{"compound": "Sr₂PdNiAs₄", "space_group": "Pm", "method": "r2SCAN", "lattice constant a [Å]": 4.463, "lattice constant b [Å]": 4.532, "lattice constant c [Å]": 8.634, "density [g/cm³]": 6.299, "mean distance to the nearest neighbour [Å]": 2.647, "mean distance from Sr to its 15 nearest neighbours [Å]": 3.367}
{"compound": "TaAs (tantalum arsenide)", "space_group": "I4₁md", "system": "Si on the As site (Si_As), 1 in every 18 substituted", "method": "r2SCAN", "lattice constant a [Å]": 3.441, "lattice constant c [Å]": 11.70, "mean distance from the doped site to its 6 nearest neighbours [Å]": 2.593, "change in volume per atom [%]": -0.259}